Calculations on the point defect Zn_i in theta-Al2O3 (in the energetically most favorable arrangement on its migration route) with DFT-r2SCAN (remark: not checked against measurements) yield a ΔV_rel (q = +2, E_F = E_V) of 14.1 Å3 and a relaxation volume in charge state +2 with the Fermi level at the conduction band minimum of 28.5 Å3. Calculations on V_O–Sr_Hf in m-HfO2 (lowest-energy configuration for each charge state) with DD-r2SCAN (remark: not checked against measurements) yield a ΔV_rel (q = -2, E_F = E_V) of 11.4 Å3, a relaxation volume in charge state -2 with the Fermi level at the conduction band minimum of 8.9 Å3, a dE_f/dε_∥ ((001) biaxial strain, tension positive, charge state -2, E_F = E_VBM) of -260 meV/% and a formation energy strain slope, uniaxial tension ∥ [100], q = -2, E_F − E_VBM = 0 of -136 meV/%. With DFT-HSE06, we obtain for Hf_Y–Ca_Y in cubic Y2O3 (lowest-energy configuration for each charge state) (remark: not checked against measurements) a ΔV_rel (q = -1, E_F = E_V) of -2.4 Å3 and a relaxation volume in charge state -1 with the Fermi level at the conduction band minimum of -7.0 Å3. With DFT-HSE06, we obtain for O on C's site next to S on C's site in 4H-SiC (P63mc) (in its lowest form at each charge) (remark: not checked against measurements) a defect relaxation volume for q = 0 of 14.4 Å3, a formation energy sensitivity to equibiaxial tensile strain in the (001) plane for the defect with charge 0, ∂E_form/∂ε of -531 meV/%, a strain derivative of the defect formation energy for uniaxial stress along [100] (tensile strain positive), charge state 0, minimum over defect orientations of -255 meV/% and a strain derivative of the defect formation energy for uniaxial stress along [100] (tensile strain positive), charge state 0, maximum over defect orientations of -126 meV/%.